First-principles data

Crystal, Space group, System, Method, Remark, Result
Cd6S2Se3Te, Pm, -0.8% strain applied along the [001] axis, PBEsol+D3, -, hole eff. mass (directional harmonic avg.) 0.197 m0
C26H16Se2, P2/c, -, r²SCAN+D3(BJ), doubtful, hole eff. mass (directional harmonic avg.) 4.471 m0
SrIn2O4, Ama2, "+1.5% biaxial strain parallel to (001), zero out-of-plane strain", r2SCAN meta-GGA, -, hole eff. mass (directional harmonic avg.) 1.282 m0; strain-induced change in total energy 2.668 meV per atom; direction-averaged in-plane stress σip (positive for tension) 1.716 GPa
Pb3ZrTi2O9, P4/mmm, at 1.5 GPa, DFT (PBEsol), -, hole eff. mass (directional harmonic avg.) 0.418 m0